DFT results

[PET-OMat-S (machine-learned potential)] (0 0 1)-oriented MgAgBi surface (P4/nmm), 6.9 Å film: surface energy per unit area = 0.19 J/m^2
[r2SCAN] AgInS2 (silver indium disulfide) (Pmn21), (1 0 0) slab, 8.2 Å film: surface energy per unit area = 0.32 J/m^2
[PET-OMat-S (machine-learned potential)] Hf5PtZn4 (P4/mmm), (101) surface, 9.7 Å film: surface energy per unit area = 1.62 J/m^2
[LDA] (0 0 1)-oriented Zr2O surface (P42/mnm), 9.8 Å film (remark: doubtful: it includes the strain energy of another functional's geometry): surface energy per unit area = 2.04 J/m^2
[MACE-MPA-0 (machine-learned potential)] (11-20)-oriented Mg7In2 surface (P-31m), 5.5 Å film (remark: doubtful: the cells may differ in a second way, such as a distortion that only some of them made, so their differences needn't come from the stated change): surface energy per unit area = 0.57 J/m^2
[PET-OMat-S (machine-learned potential)] Zr2PdAl3 (P63/mmc), (10-10) surface, 4.6 Å film: surface energy per unit area = 1.51 J/m^2
[SevenNet-0 (machine-learned potential)] Pd3AuZn (C2/c), (001) surface, 4.5 Å film: surface energy per unit area = 1.10 J/m^2
[r2SCAN] Co5Ge3 (P63/mcm), (10-11) surface, 5.6 Å film: surface energy per unit area = 1.55 J/m^2
[PBEsol] (11-20)-oriented CoNiCu2 surface (P3m1), 6.2 Å film: surface energy per unit area = 2.34 J/m^2
[WC] ZrGeO4 (zirconium orthogermanate) (P21/c), (0 1 0) slab, 9.3 Å film (remark: doubtful: it includes the strain energy of another functional's geometry): surface energy per unit area = 1.10 J/m^2
[PBEsol] InGa2Te4 (I-42m), (101) surface, 10.9 Å film: surface energy per unit area = 0.29 J/m^2
[r2SCAN] (0 1 0)-oriented Pb4Cd2S3Se3 surface (C2/m), 12.4 Å film: surface energy per unit area = 0.32 J/m^2
[PBEsol] Ir2Cu3Al3 (P3m1), (11-20) surface, 8.3 Å film: surface energy per unit area = 1.75 J/m^2
[BEEF-vdW] (0 0 1)-oriented Fe3Co2Ni7 surface (C2), 12.1 Å film (remark: doubtful: it includes the strain energy of another functional's geometry): surface energy per unit area = 2.14 J/m^2
[HSE06] (1 0 0)-oriented LaFeCN surface (P4/nmm), 7.2 Å film (remark: doubtful: it includes the strain energy of another functional's geometry): surface energy per unit area = 1.73 J/m^2
[r2SCAN+rVV10] AlAsO4 (aluminum orthoarsenate) (Cmmm), (1 0 0) slab, 12.0 Å film: surface energy per unit area = 2.79 J/m^2
[r2SCAN] AgCuAu2Sn2 (Immm), (100) surface, 7.9 Å film: surface energy per unit area = 0.73 J/m^2
[PBEsol] (11-20)-oriented In2Ga3PSb4 surface (R3m), 4.3 Å film: surface energy per unit area = 0.36 J/m^2
[PET-OMat-S (machine-learned potential)] (1 0 0)-oriented ZrRuPdGa surface (I-4m2), 8.4 Å film: surface energy per unit area = 1.64 J/m^2
[r2SCAN+SOC] (1 0 0)-oriented MgGa2GeN4 surface (I-42m), 11.4 Å film (remark: doubtful: it includes the strain energy of another functional's geometry): surface energy per unit area = 3.33 J/m^2
[HISS] VCo2Si3 (R3m), (11-20) surface, 5.6 Å film (remark: doubtful: it includes the strain energy of another functional's geometry): surface energy per unit area = 2.38 J/m^2
[HSE06] (1 1 0)-oriented TiNi2Cu surface (P4/mmm), 6.4 Å film (remark: doubtful: it includes the strain energy of another functional's geometry): surface energy per unit area = 1.84 J/m^2
[HSE06] (0 1 0)-oriented CsAu2P surface (Cmcm), 7.2 Å film: surface energy per unit area = 0.15 J/m^2
[vdW-DF-cx] Sc2Te3 (scandium sesquitelluride) (Immm), (0 1 0) slab, 11.5 Å film (remark: doubtful: it includes the strain energy of another functional's geometry): surface energy per unit area = 0.45 J/m^2